HSE06 gives W2MnMgO8 in P2, No. 3 (1 + 1 superlattice) (remark: not the ground state) a mean nearest-neighbour (NN) distance of magnesium for a coordination number of 6 of 2.123 Å and a mean nearest-neighbour (NN) distance of manganese for a coordination number of 6 of 2.167 Å.

HSE06 gives wolframite-type WMgO4 a mean nearest-neighbour (NN) distance of magnesium for a coordination number of 6 of 2.103 Å.

r²SCAN gives MgCdTe2 in Pmmm (3 + 3 superlattice) a mean nearest-neighbour (NN) distance of magnesium for a coordination number of 6 of 2.990 Å.